VBSe$_{3}$ (R$\bar{3}$) was studied in r2SCAN+rVV10 (remark: without LO-TO splitting), where its top zone-centre optical mode equals 776 cm-1.
LiTiSi$_{2}$O$_{6}$ pyroxene was studied in r2SCAN+U, where its energy above the ground-state hull equals 0.0 meV/atom and its mass per unit volume equals 3.21 g/cm³.
Within DFT (r2SCAN), Ag$_{3}$PS$_{4}$ (Pmn2$_{1}$) is found to have a wavenumber of the most intense infrared band of 503 cm-1, an absolute infrared intensity of the most intense band of 706 km/mol, an IR intensity summed over all modes of 2196 km/mol and a highest infrared-active longitudinal optical mode frequency of 539 cm-1.
RhTeCl (C2/m) was studied in HSE06 + spin-orbit coupling, where its undoped electrical conductivity over relaxation time along the best-conducting direction at 900 K equals 0.00095 ×10¹⁸ per Ω m s, its second-highest principal conductivity over scattering time at 900 K without doping equals 0.00093 ×10¹⁸ per Ω m s and its smallest principal value of intrinsic σ/τ at 900 K equals 0.00069 ×10¹⁸ per Ω m s.
RbNaPb$_{2}$As$_{2}$ (P3m1) was studied in r2SCAN+rVV10, where its mean vibrational wavenumber of the Rb sublattice equals 75 cm-1, its mean vibrational wavenumber of the Na sublattice equals 133 cm-1, its mean vibrational wavenumber of the Pb sublattice equals 72 cm-1 and its mean vibrational wavenumber of the As sublattice equals 139 cm-1.
C$_{8}$H$_{4}$MnO$_{4}$ (P2/c) was studied in r2SCAN+rVV10, where its frequency of the highest phonon mode equals 3204 cm-1, its DOS-weighted average phonon frequency ω$_{av}$ equals 938 cm-1, its T$_{D}$ derived from the average phonon frequency equals 1800 K, its widest gap in the phonon density of states equals 1514 cm-1, its zero-point energy correction equals 174.5 meV/atom and its gravimetric heat capacity at constant volume (298 K) equals 0.849 J/(g K).
Within r2SCAN + spin-orbit coupling, Li7Ge2 (Cmmm) (remark: The undoped crystal's own electrons and holes change the coefficient by 10 μV/K or more up to 10²¹ per cm³ at 300 K, up to 10²¹ at 600 K and up to 10²¹ at 900 K, and the second set's often at heavier doping and lower temperature too. Those values, of which some even have their sign reversed, hang on the overlap, and on giving electrons and holes the same relaxation time. r2SCAN can close a real gap. HSE06 gives these bands no gap) is found to have an intrinsic Seebeck coefficient along the a axis at 300 K of -15 μV/K, an intrinsic Seebeck coefficient along the a axis at 600 K of -30 μV/K, an intrinsic Seebeck coefficient along the a axis at 900 K of -38 μV/K, a thermoelectric power of the undoped crystal parallel to the b axis at 300 K of -8 μV/K, a thermoelectric power of the undoped crystal parallel to the b axis at 600 K of -16 μV/K and a thermoelectric power of the undoped crystal parallel to the b axis at 900 K of -17 μV/K.
Within HSE06 + spin-orbit coupling, valence-band holes in Cs$_{3}$As$_{2}$Cl$_{9}$ (P$\bar{3}$m1) is found to have a 900 K Seebeck coefficient when doped to 1e+18 carriers per cubic centimeter of 646 μV/K, a 900 K Seebeck coefficient when doped to 1e+19 carriers per cubic centimeter of 448 μV/K, a 900 K Seebeck coefficient when doped to 1e+20 carriers per cubic centimeter of 252 μV/K and a 900 K Seebeck coefficient when doped to 1e+21 carriers per cubic centimeter of 75 μV/K.
Within r2SCAN+U, Mn$_{2}$VSbO$_{6}$ (P2$_{1}$/c) (600 K) is found to have a third-order force as a percentage of the second-order force for classical thermal displacements of 22, a 100 × τ$_{4ph}$⁻¹/τ$_{total}$⁻¹ for heat-carrying modes of 25 and a percentage contribution of tunneling to thermal conductivity of 32.
Y$_{2}$MnTe$_{4}$ (Fd$\bar{3}$m) was studied in r2SCAN+rVV10, where its root-mean-square displacement of Y along one axis at 298 K equals 0.118 angstrom, its root-mean-square displacement of Mn along one axis at 298 K equals 0.121 angstrom and its root-mean-square displacement of Te along one axis at 298 K equals 0.117 angstrom.
BaDy2MnO5 (Pnma) was studied in r2SCAN+U, where its phonon free energy at 50 K equals 50 meV/atom, its phonon free energy at 100 K equals 48 meV/atom, its phonon free energy at 200 K equals 35 meV/atom, its phonon free energy at 298 K equals 13 meV/atom, its phonon free energy at 600 K equals -92 meV/atom and its phonon free energy at 1000 K equals -290 meV/atom.
Valence-band holes in ZrW$_{2}$O$_{8}$ (P2$_{1}$3) was studied in HSE06 + spin-orbit coupling (remark: The holes are so heavy that they may hop rather than move in bands, which the calculation assumes), where its maximum S²σ/τ at 300 K equals 9.7 ×10¹⁰ W/(m K² s), its maximum S²σ/τ at 600 K equals 9.3 ×10¹⁰ W/(m K² s) and its maximum S²σ/τ at 900 K equals 8.1 ×10¹⁰ W/(m K² s).
Within r2SCAN+rVV10, CaMg$_{2}$Bi$_{2}$ (P$\bar{3}$m1) (300 K) is found to have an ω at 50% κ$_{ph}$ accumulation (100 nm grains) of 45 cm-1 and an ω at 90% κ$_{ph}$ accumulation (100 nm grains) of 79 cm-1.
Within DFT (r2SCAN), GaVO$_{4}$ (I$\bar{4}$) (remark: signs depend on the cell's orientation) is found to have an electronic part of the linear electro-optic coefficient r$_{13}$ of -1.09 pm/V, an electronic part of the linear electro-optic coefficient r$_{41}$ of -1.18 pm/V, an electronic part of the linear electro-optic coefficient r$_{63}$ of -1.20 pm/V and an electronic part of the linear electro-optic coefficient r$_{51}$ of -1.07 pm/V.
Within r2SCAN+rVV10, monoclinic NbTe$_{2}$ is found to have a root-mean-square displacement of Nb along one axis at 0 K of 0.038 angstrom and a root-mean-square displacement of Te along one axis at 0 K of 0.037 angstrom.
Within DFT (r2SCAN), AgAsO$_{4}$ (C2/c) is found to have a total (electronic + ionic) dielectric constant of 7.
GeTe$_{2}$ (I$\bar{4}$2d) was studied in DFT (r2SCAN), where its dimensionless Fröhlich hole–LO-phonon coupling strength equals 0.59 and its Frohlich parameter (electron) equals 0.60.
Within DFT (r2SCAN), zinc-blende GaP (F$\bar{4}$3m) is found to have an average total dielectric constant (electronic + ionic) of 11.4, an average polar phonon energy of 49 meV and a ⟨ħω_ph⟩ of 31 meV. When GaP (F-43m) is measured, the static permittivity is 11.1 (cubic).
SrBi$_{4}$Si$_{3}$O$_{13}$ (P6$_{3}$) was studied in DFT (r2SCAN), where its Fröhlich α (electrons) equals 5.20, its electron-polaron binding energy E$_{b}$ equals 282 meV and its ⟨ħω_LO⟩ equals 50 meV.
Within DFT (r2SCAN), CaGaO(BO$_{3}$) (Ccc2) (remark: signs depend on the cell's orientation) is found to have a piezoelectric coefficient d$_{15}$ of 1.9 pC/N, a piezoelectric coefficient d$_{24}$ of 7.9 pC/N, a piezoelectric coefficient d$_{31}$ of 0.5 pC/N, a piezoelectric coefficient d$_{32}$ of 4.1 pC/N and a piezoelectric coefficient d$_{33}$ of -1.4 pC/N.
Tl$_{6}$SCl$_{4}$ (P4/mnc) was studied in r2SCAN+rVV10 and r2SCAN, where its ⟨ħω_LO⟩ equals 22 meV.
Within DFT (r2SCAN), CaAg2ZnF8 (P-1) (at 300 K) is found to have a lattice thermal conductivity (k$_{L}$) of 1.6 W/m·K, a κ$_{lat}$ without phonon-isotope scattering of 1.6 W/m·K, a κ$_{L}$ at 100 nm grain size of 1.6 W/m·K, a lattice thermal diffusivity of 0.64 mm²/s, a C$_{V}$ of 2.57 MJ/(m³ K) and a C$_{v}$-weighted anharmonic phonon linewidth as % of frequency of 7.2.
BaCa2Y6O12 (P-6) (at 600 K) was studied in DFT (r2SCAN), where its lattice thermal conductivity (k$_{L}$) equals 2.0 W/m·K, its κ$_{lat}$ without phonon-isotope scattering equals 2.0 W/m·K, its κ$_{L}$ at 100 nm grain size equals 1.8 W/m·K, its lattice thermal diffusivity equals 0.74 mm²/s, its C$_{V}$ equals 2.72 MJ/(m³ K) and its C$_{v}$-weighted anharmonic phonon linewidth as % of frequency equals 6.9.
IrSbTe (P2$_{1}$3) was studied in DFT (r2SCAN), where its C11 equals 279 GPa, its C12 equals 61.2 GPa and its C44 equals 77.0 GPa.
Electrons in TeSO5 (P-1) was studied in HSE06 + spin-orbit coupling (remark: The electrons are so heavy that they may hop rather than move in bands, which the calculation assumes), where its 600 K Seebeck coefficient when doped to 1e+18 carriers per cubic centimeter equals -720 μV/K, its 600 K Seebeck coefficient when doped to 1e+19 carriers per cubic centimeter equals -522 μV/K, its 600 K Seebeck coefficient when doped to 1e+20 carriers per cubic centimeter equals -322 μV/K and its 600 K Seebeck coefficient when doped to 1e+21 carriers per cubic centimeter equals -116 μV/K.
Valence-band holes in KLaGeS$_{4}$ (P2$_{1}$) was studied in HSE06 + spin-orbit coupling, where its maximum S²σ/τ at 300 K equals 11 ×10¹⁰ W/(m K² s), its maximum S²σ/τ at 600 K equals 20 ×10¹⁰ W/(m K² s) and its maximum S²σ/τ at 900 K equals 25 ×10¹⁰ W/(m K² s).
Within r2SCAN + spin-orbit coupling, valence-band holes in TlAlF$_{4}$ (I4/mcm) is found to have a 900 K Seebeck coefficient when doped to 1e+18 carriers per cubic centimeter of 788 μV/K, a 900 K Seebeck coefficient when doped to 1e+19 carriers per cubic centimeter of 589 μV/K, a 900 K Seebeck coefficient when doped to 1e+20 carriers per cubic centimeter of 391 μV/K and a 900 K Seebeck coefficient when doped to 1e+21 carriers per cubic centimeter of 195 μV/K.
Zr$_{4}$O$_{5}$N$_{2}$ (I4cm) was studied in DFT (r2SCAN) (remark: signs depend on the cell's orientation), where its lattice-mediated part of the Pockels coefficient r$_{13}$ equals -0.39 pm/V, its lattice-mediated part of the Pockels coefficient r$_{33}$ equals -0.12 pm/V and its lattice-mediated part of the Pockels coefficient r$_{51}$ equals -0.04 pm/V.
The Os 4f core level of ZrOs2 (P63/mmc) (reference: osmium, in space group 194) was studied in DFT (r2SCAN), where its core-electron binding energy (CEBE) measured from the Fermi level equals 50.24 eV, its core-level binding energy shift equals -0.46 eV, its initial-state contribution to the core-level shift equals -0.41 eV and its final-state contribution to the CLS equals -0.05 eV.
BiInIrO$_{6}$ (P$\bar{3}$1c) was studied in DFT (r2SCAN), where its rms thermal displacement of Bi atoms parallel to c at 298 K equals 0.088 angstrom, its root-mean-square displacement of bismuth perpendicular to the c axis at 298 K equals 0.094 angstrom, its rms thermal displacement of In atoms parallel to c at 298 K equals 0.117 angstrom, its root-mean-square displacement of indium perpendicular to the c axis at 298 K equals 0.067 angstrom, its rms thermal displacement of Ir atoms parallel to c at 298 K equals 0.082 angstrom and its root-mean-square displacement of iridium perpendicular to the c axis at 298 K equals 0.059 angstrom.
CaTe$_{2}$O$_{5}$ (P2$_{1}$/c) (300 K) was studied in DFT (r2SCAN), where its third-order force as a percentage of the second-order force for classical thermal displacements equals 15, its 100 × τ$_{4ph}$⁻¹/τ$_{total}$⁻¹ for heat-carrying modes equals 14 and its percentage contribution of tunneling to thermal conductivity equals 30.
Y$_{3}$Rh$_{9}$Sn$_{3}$Si$_{2}$ (P$\bar{6}$2m) was studied in HSE06 + spin-orbit coupling, where its thermopower of the undoped material at 300 K assuming DOS-proportional scattering equals -3 μV/K, its thermopower of the undoped material at 600 K assuming DOS-proportional scattering equals -4 μV/K and its thermopower of the undoped material at 900 K assuming DOS-proportional scattering equals -1 μV/K.